Computed values

formula; symmetry; case; method; surface formation energy [J/m^2]
Cs₆MgSc₄TiS₁₂; P2/m; (010) facet; r2SCAN; 0.26